Computed values

Compound	System	Functional	Remark	Result
atomically adsorbed chlorine on CH₃-covered NiSi₂(111) (Si-terminated, initial CH₃ coverage 5.2/nm²)	lateral cell area: 1.15 nm²	RPBE//rev-vdW-DF2	the same calculation in rev-vdW-DF2 missed its lab check on clean surfaces	adsorption energy (negative if bound) -3.05 eV; change in adsorption energy from the clean surface (positive if weaker) 0.16 eV
Ru(CO)₄ adsorbed on CO-precovered Ru(0001) with 7.9 CO per nm²	lateral cell area: 1.02 nm²	r2SCAN+rVV10//rev-vdW-DF2	the same calculation in rev-vdW-DF2 missed its lab check on clean surfaces; a ligand is bound by another atom than usual	adsorption energy (negative if bound) -3.95 eV
W(CO)₆ adsorbed on fluorinated rutile TiO₂(110) with 5.2 terminal and 5.2 bridging F per nm²	undissociated, 0.87 molecules/nm²	rev-vdW-DF2//r2SCAN+rVV10	not checked against measurements; the gap nearly closes, so it's sensitive to the cell and method; depends on the slab's thickness; the surface is metastable, as it has a lower form	adsorption energy (negative if bound) -0.37 eV
MoO₂Cl₂ on hydroxylated SrO-terminated tetragonal SrTiO₃(001) with 3.3 μ2-OH (Sr–OH–Sr) and 3.3 lattice OH per nm²	undissociated, 0.83 molecules/nm²	ωB97M-V//r2SCAN+rVV10	not checked against measurements; the real surface's reconstruction is left out; the surface is metastable, as it has a lower form; at best metastable, as a reacted form is lower in r2SCAN+rVV10	adsorption energy (negative if bound) -3.36 eV
Co(CH3COCHCOCH3)2 on the Al/Co-terminated (110) facet of CoAl	acac: acetylacetonate	r2SCAN+rVV10//rev-vdW-DF2	the same calculation in rev-vdW-DF2 missed its lab check; the energy of spin polarization is rev-vdW-DF2's; the program warned about an electronic state; may be bound too weakly, as this method favours another spin; the slab's lower magnetic state isn't used	adsorption energy (negative if bound) -3.38 eV
NO adsorbed on Al-terminated NiAl(100)	-	RPBE//rev-vdW-DF2	the same calculation in rev-vdW-DF2 missed its lab check	adsorption energy (negative if bound) -3.18 eV; formation energy (against NH3(g), H2O(g) and H2(g)) 0.92 eV
SiH₃N(CH₃)₂ adsorbate on tetragonal MoSi₂(112) (Si termination) precovered with CO at 8.1 nm⁻²	lateral cell area: 1.24 nm²	optB88-vdW//rev-vdW-DF2	the same calculation in rev-vdW-DF2 missed its lab check on clean surfaces; the surface itself rearranges; the layer rearranges into a lower form than its reference; the layer has a lower arrangement that the search missed; may include a further rebuilding of the surface	adsorption energy (negative if bound) -0.56 eV
hexafluoroacetylacetone (enol) adsorbed on Si(100)-(2×1), with one NH2 and one H on each dimer, and every NH2 on the same side of the row	undissociated, 0.85 molecules/nm²	r2SCAN+rVV10	not checked against measurements; at best metastable, as a reacted form is lower in r2SCAN+rVV10	adsorption energy (negative if bound) -0.63 eV